We ran r²SCAN+rVV10 on La3Ni4Al7 [C2/m] and found that its formation energy is -0.5 eV/atom. When Ca26CrF54 [Immm] is calculated with DFT (r2SCAN), the formation energy is -4.2 eV/atom. We ran DFT (r2SCAN) on Zr2S3 [C2/m] and found that its formation energy is -1.9 eV/atom. We ran vdW-DF-cx on Ta2Te [P4/nmm] and found that its formation energy is -0.2 eV/atom. When Re3Fe2Si3 [P6_3/mcm] is calculated with DFT (r2SCAN), the formation energy is -0.3 eV/atom. We ran B3LYP on Cu8HfSi3S12 [P1] and found that its formation energy is -0.7 eV/atom. We ran r²SCANh on Ba3Fe3Ge2NbO14 [P321] and found that its formation energy is -2.5 eV/atom. We ran DFT (r2SCAN) on Nb5Ga3B [P6_3/mcm] and found that its formation energy is -0.6 eV/atom. We ran DFT (r2SCAN) on Ac2SnI2 [R-3m] and found that its formation energy is -1.4 eV/atom. When Na2OsO5 [Cc] is calculated with DFT (r2SCAN), the formation energy is -1.4 eV/atom. We ran DFT (r2SCAN) on LaMg6Sn2 [P-3m1] and found that its formation energy is -0.3 eV/atom. We ran DFT (r2SCAN) on Ta2V3C4 [C2/m] and found that its formation energy is -0.6 eV/atom. When K2ZnI4 [P21/m] is calculated with r²SCAN+rVV10, the formation energy is -1.3 eV/atom. We ran DFT (r2SCAN) on titanium nickelide [P4/mmm] (non-spin-polarized) and found that its formation energy is -0.3 eV/atom. Experimentally, TiNi (CsCl type, Pm-3m) has a formation enthalpy of -15.9 kcal/mol (298 K). When Cs2SiS3 [C2/m] is calculated with DFT (r2SCAN), the formation energy is -1.3 eV/atom. We ran DFT (r2SCAN) on Ti2TaTl [P4/mmm] and found that its formation energy is 0.0 eV/atom. We ran r²SCAN+rVV10 on BiCuW2O8 [C2/m] and found that its formation energy is -1.9 eV/atom. We ran DFT (r2SCAN) on NbCo2B4 [Immm] and found that its formation energy is -0.5 eV/atom. We ran hybrid DFT (HSE06) on BiSb2Te3 [P-3m1] and found that its formation energy is -0.1 eV/atom. When Hg3Bi4Sb2 [P-1] is calculated with r²SCAN+rVV10, the formation energy is 0.1 eV/atom. When PrO(NO3) [Pcca] is calculated with r²SCAN+D4, the formation energy is -1.8 eV/atom. When Sr8Al12O24TeSe [P-43m] is calculated with hybrid DFT (HSE06), the formation energy is -3.1 eV/atom. We ran DFT (r2SCAN) on Bi2(SeO3)2(SeO4) [C2/c] and found that its formation energy is -1.0 eV/atom. We ran DFT (r2SCAN) on WC-type molybdenum mononitride [P-6m2] and found that its formation energy is -0.4 eV/atom. In the lab, MoN (phase not stated) shows a formation enthalpy of -70 kJ/mol, or -0.363 eV/atom. We ran HSEsol on ordered Mg0.5Cd0.5SiAs2 [I-4] and found that its formation energy is -0.3 eV/atom. We ran r²SCAN+rVV10 on LaAuTl2 [Cmcm] and found that its formation energy is -0.5 eV/atom. We ran hybrid DFT (HSE06) on Ca3In2Ge3O12 [Ia-3d] and found that its formation energy is -2.3 eV/atom. We ran DFT (r2SCAN) on DyMnAl [Imma] and found that its formation energy is -0.4 eV/atom. We ran r²SCAN+rVV10 on Ba2SnTe3 [Pnma] and found that its formation energy is -1.4 eV/atom. When TlCa2Cl5 [P2_1/c] is calculated with r²SCAN+rVV10, the formation energy is -2.4 eV/atom. We ran DFT (r2SCAN) on Ag3InF6 [P2_1/c] and found that its formation energy is -1.8 eV/atom. When PbMg8Be7Te16 [I-4] is calculated with HSEsol, the formation energy is -0.7 eV/atom.